clean Rh(111), band of the Hf-Cl stretch of Cl bonded to Hf (one mode per cell) at the reacting site after the step HfCl4 → HfCl3* + Cl*, 1.0 nm² cell
functional: r2SCAN+rVV10
remark: the product may have lower forms
average bond length for the stretching mode: 2.332 Å

α-cristobalite SiO₂(101) slab with a surface F density of 4.9 atoms/nm², C atom (bonded to 3 H and N; one of 8 alike) of intact adsorbed Zr(NMe2)4, coverage 0.61 per nm²
functional: r2SCAN ΔSCF on r2SCAN+rVV10 geometries
remark: not checked against measurements; at best metastable, as a reacted form is lower
shift in C 1s binding energy from C bonded to 3 H and N in gas-phase Zr(NMe2)4 (mean over 8 atoms): 0.52 eV
initial-state part of the C 1s shift (relative to C bonded to 3 H and N in gaseous Zr(NMe2)4, a mean over 8 such atoms): 1.02 eV
ΔE_FS(C 1s) relative to C bonded to 3 H and N in gaseous Zr(NMe2)4, averaged over 8 such atoms: -0.50 eV

wurtzite ZnO (P63mc), Ru on Zn's site, in the growth that favours it most, with chemical potentials relative to the elements of 0 eV for Ru and -1.49 eV for Zn
functional: r2SCAN with HSE06 band edges
remark: the defect may not keep this charge in a larger cell; not checked against measurements
energy of formation for net charge -1 with the electron chemical potential at the VBM: 6.30 eV

amorphous indium-zinc oxide (1:2 In:Zn), O atom (bonded to 1 In and 3 Zn; 2.68 Å from the defect) at an O vacancy holding one H (charge -1; as H on metal; the missing O was bonded to 2 In and 2 Zn; nearest metals Zn at 1.9 Å, In at 1.9 Å, Zn at 2.4 Å, In at 2.6 Å and Zn at 3.0 Å)
functional: r²SCAN
remark: such values missed their lab check; a learned potential made the glass; it may ionize in a larger cell; metals trap two of the electrons, and in HSE06 such forms are almost never as stable as charge +1
¹⁷O C_Q: -1.89 MHz
asymmetry η_Q of the quadrupole coupling tensor: 0.65

LaAlO₃ in the amorphous state, reaction La-O + HCl → La-Cl + H-O of one molecule with one La-O bond, at one 2.28 Å bond picked for a low transition state, with the attacked La bonded to 6 O, and the leaving O to 3 La at angles of 103° and 114° to the bond, before the molecule comes
functional: r2SCAN+rVV10
remark: a learned potential made the glass
Bader charge on the attacked La atom: 2.12 e
atoms-in-molecules (AIM) net charge of the leaving oxygen: -1.34 e

acetic-acid-assisted hydrolysis of the Si-O bond in Si(OSiH₃)₃-OH, a cluster model of SiO₂, in aqueous solution, 3 further explicit waters, etchant at 1 mol/L, associative path
functional: LC-ωPBE-D3(BJ)/SMD//B3LYP-D4
remark: this method missed its lab check
relative Gibbs energy of the pre-reactive complex (25 °C, separated reactants as zero): 7.5 kJ mol⁻¹
Gibbs energy of activation Δ‡G for TS1 measured from the isolated reactants (formation of the Si-O bond, 25 °C): 56.6 kJ mol⁻¹
ΔG(separated reactants → intermediate adduct) at 25 °C: 51.5 kJ mol⁻¹
Gibbs free energy ΔG at 25 °C of the second transition state, involving cleavage of the Si–O bond and 2 hydrogen transfers, referenced to infinitely separated reactants: 67.1 kJ mol⁻¹
Gibbs energy ΔG of the post-reactive complex relative to the reactants at infinite separation (25 °C): 17.0 kJ mol⁻¹

perovskite cell of 8 BaTiO₃ units with co-substitution of 3 Ba by Nd and 3 Ti by Al, one quasi-random cell, stress-free, space group P1
functional: r2SCAN+rVV10
remark: not checked against measurements; 4f levels left out
O weight at the valence band maximum (VBM): 0.98
relative contribution of Ti orbitals to the CB edge: 0.95

a single Ru adatom on Pt(111) under 1.5% of biaxial compression
functional: r2SCAN+rVV10
closest Pt separation at the diffusion saddle point (lowest-barrier hop): 2.43 Å
transition-state height above the clean surface's topmost atom, for the lowest-barrier hop: 1.86 Å
q_Bader at the saddle point of the easiest hop: 0.56 e
magnitude of the adatom's Hirshfeld magnetic moment (spin only) at the easiest hop's transition state: 2.92 Bohr magnetons

rock-salt TaC (Fm-3m), interstitial He, in the lowest form on its migration path
functional: r²SCAN
remark: not checked against measurements
triply degenerate eigenvalue of the elastic dipole tensor (> 0 for dilatation of the crystal): 12.0 eV

baddeleyite-type HfO₂, strontium substituting for hafnium complexed with an interstitial hydrogen atom, charge -1, atom: Hf with 7 O at 2.08 to 2.18 Å and 1 H at 2.36 Å, 2.4 Å from the defect
functional: r²SCAN
net Bader charge on Hf in the ground state: 2.63 e
defect-induced change in the Bader charge on hafnium: -0.02 e

reaction intermediate for cleavage of the Nb–O bond in NbO(OH)₂-ONbO(OH)₂ (Nb₂O₅ cluster model) by HCl in aqueous solution, 3 further explicit waters, etchant at 1 mol/L, its parts already together, a path on which the metal first binds the new group; at this point: with the bond whole and a new group other than water on the metal
functional: B3LYP-D4/C-PCM
r(Nb–O_leaving): 1.864 Å
length of the new Nb-Cl bond: 2.463 Å
angle between the newly bound group and the leaving group at the reaction center: 96 °

α-In₂Se₃-type monolayer GaInS₃ (S-Ga-S-In-S, bottom to top), the polar form is the one with its fourfold metal below, uniform polarization reversal at fixed lattice, starting with the fourfold metal below and sixfold above, s is the path length over all atoms
functional: r2SCAN+rVV10
remark: not checked against measurements
height of the central anion above the average metal height at s = 0.32 Å: 0.26 Å
height of the central anion above the average metal height at s = 0.65 Å: 0.23 Å
height of the central anion above the average metal height at s = 0.98 Å: 0.19 Å
height of the central anion above the average metal height at s = 1.31 Å: 0.14 Å
height of the central anion above the average metal height at s = 1.64 Å: 0.07 Å
height of the central anion above the average metal height at s = 1.95 Å: 0.00 Å